First-principles data

α-GaN, Ca–Cd complex (Ca_{Ga}–Cd_{Ga}), lowest-energy configuration for each charge state
functional: DD-r2SCAN
remark: not checked against measurements
lowest eigenvalue of the elastic dipole tensor in charge state -1, with the Fermi level at the VBM (positive for lattice expansion): 21.8 eV
intermediate principal value of the elastic dipole tensor (positive = expansive) for charge state -1, Fermi level at the VBM: 27.0 eV
highest principal component of the elastic dipole tensor, P_max (charge state -1, Fermi level at the valence band maximum, positive for expansion of the host): 27.3 eV

θ-Al2O3 in C2/m, monoclinic, Hf–N complex (Hf_{Al}–N_{O}), lowest-energy configuration for each charge state
functional: r2SCAN meta-GGA
remark: the supercell may bias an open shell's anisotropy; not checked against measurements
lowest eigenvalue of the elastic dipole tensor in charge state -1, with the Fermi level at the VBM (positive for lattice expansion): 13.1 eV
intermediate principal value of the elastic dipole tensor (positive = expansive) for charge state -1, Fermi level at the VBM: 19.6 eV
highest principal component of the elastic dipole tensor, P_max (charge state -1, Fermi level at the valence band maximum, positive for expansion of the host): 20.7 eV

baddeleyite-type HfO2, Sc–W complex (Sc_{Hf}–W_{Hf}), lowest-energy configuration for each charge state
functional: HSE06 hybrid DFT
remark: the supercell may bias an open shell's anisotropy; not checked against measurements
lowest eigenvalue of the elastic dipole tensor in charge state -1, with the Fermi level at the VBM (positive for lattice expansion): -6.4 eV
intermediate principal value of the elastic dipole tensor (positive = expansive) for charge state -1, Fermi level at the VBM: -4.8 eV
highest principal component of the elastic dipole tensor, P_max (charge state -1, Fermi level at the valence band maximum, positive for expansion of the host): -0.1 eV

4H-SiC in P63mc, Mg on Si's site next to Si on C's site, in its lowest form at each charge
functional: HSE06 hybrid DFT
remark: not checked against measurements
lowest eigenvalue of the elastic dipole tensor in charge state -1, with the Fermi level at the VBM (positive for lattice expansion): 17.3 eV
intermediate principal value of the elastic dipole tensor (positive = expansive) for charge state -1, Fermi level at the VBM: 35.1 eV
highest principal component of the elastic dipole tensor, P_max (charge state -1, Fermi level at the valence band maximum, positive for expansion of the host): 35.1 eV

wurtzite AlN in P63mc, hexagonal, S–S complex (S_{N}–S_{N}), lowest-energy configuration for each charge state
functional: r2SCAN meta-GGA
remark: not checked against measurements
lowest principal value of the force dipole tensor at defect charge q = 0 (positive when it dilates the crystal): 31.8 eV
P2 (q = 0), elastic dipole tensor eigenvalue with P1 ≤ P2 ≤ P3 (positive for expansion): 37.5 eV
largest principal value of the elastic dipole tensor in charge state 0 (positive for lattice expansion): 42.2 eV

monoclinic ZrO2 in P21/c, monoclinic, Sc–vacancy complex (Sc_{Zr}–V_{O}), lowest-energy configuration for each charge state
functional: HSE06 hybrid DFT
remark: not checked against measurements
lowest eigenvalue of the elastic dipole tensor in charge state -1, with the Fermi level at the VBM (positive for lattice expansion): -4.8 eV
intermediate principal value of the elastic dipole tensor (positive = expansive) for charge state -1, Fermi level at the VBM: -1.7 eV
highest principal component of the elastic dipole tensor, P_max (charge state -1, Fermi level at the valence band maximum, positive for expansion of the host): 2.5 eV

rhombohedral perovskite LaAlO3, P interstitial (P_{i}), ground-state configuration along the migration path
functional: DFT (PBEsol)
remark: rough, as the host's stress is far from linear; depends on the cell's size; a rival form or path lies close; not checked against measurements
lowest eigenvalue of the elastic dipole tensor in charge state -1, with the Fermi level at the VBM (positive for lattice expansion): 25.4 eV
intermediate principal value of the elastic dipole tensor (positive = expansive) for charge state -1, Fermi level at the VBM: 32.9 eV
highest principal component of the elastic dipole tensor, P_max (charge state -1, Fermi level at the valence band maximum, positive for expansion of the host): 48.1 eV

rutile GeO2 in P42/mnm, tetragonal, Al–Ga complex (Al_{Ge}–Ga_{Ge}), lowest-energy configuration for each charge state
functional: HSE06 hybrid DFT
remark: the supercell may bias an open shell's anisotropy; not checked against measurements
lowest principal value of the force dipole tensor at defect charge q = 0 (positive when it dilates the crystal): -2.4 eV
P2 (q = 0), elastic dipole tensor eigenvalue with P1 ≤ P2 ≤ P3 (positive for expansion): 8.4 eV
largest principal value of the elastic dipole tensor in charge state 0 (positive for lattice expansion): 14.2 eV

HfZrO4 in Pc, monoclinic, N–Ta complex (N_{O}–Ta_{Hf}), ordered alloy, lowest-energy configuration for each charge state
functional: DD-r2SCAN
remark: the supercell may bias an open shell's anisotropy; not checked against measurements
lowest eigenvalue of the elastic dipole tensor in charge state -1, with the Fermi level at the VBM (positive for lattice expansion): -1.9 eV
intermediate principal value of the elastic dipole tensor (positive = expansive) for charge state -1, Fermi level at the VBM: 3.9 eV
highest principal component of the elastic dipole tensor, P_max (charge state -1, Fermi level at the valence band maximum, positive for expansion of the host): 5.3 eV

α-quartz SiO2 in P3221, trigonal, Mg–K complex (Mg_{Si}–K_{i}), lowest-energy configuration for each charge state
functional: r2SCAN meta-GGA
remark: depends on the cell's size; not checked against measurements
lowest eigenvalue of the elastic dipole tensor in charge state -1, with the Fermi level at the VBM (positive for lattice expansion): 5.1 eV
intermediate principal value of the elastic dipole tensor (positive = expansive) for charge state -1, Fermi level at the VBM: 12.1 eV
highest principal component of the elastic dipole tensor, P_max (charge state -1, Fermi level at the valence band maximum, positive for expansion of the host): 21.7 eV

β-Si3N4 in P63/m, hexagonal, Ti–vacancy complex (Ti_{Si}–V_{N}), lowest-energy configuration for each charge state
functional: r2SCAN meta-GGA
remark: the supercell may bias an open shell's anisotropy; not checked against measurements
lowest principal value of the force dipole tensor at defect charge q = 0 (positive when it dilates the crystal): 0.7 eV
P2 (q = 0), elastic dipole tensor eigenvalue with P1 ≤ P2 ≤ P3 (positive for expansion): 2.8 eV
largest principal value of the elastic dipole tensor in charge state 0 (positive for lattice expansion): 4.9 eV

zinc blende BAs, Si–vacancy complex (Si_{B}–V_{B}), ground-state configuration along the migration path
functional: HSE06 hybrid DFT
remark: not checked against measurements
lowest eigenvalue of the elastic dipole tensor in charge state -2, with the Fermi level at the VBM (positive for lattice expansion): 8.3 eV
intermediate principal value of the elastic dipole tensor (positive = expansive) for charge state -2, Fermi level at the VBM: 10.7 eV
highest principal component of the elastic dipole tensor, P_max (charge state -2, Fermi level at the valence band maximum, positive for expansion of the host): 11.0 eV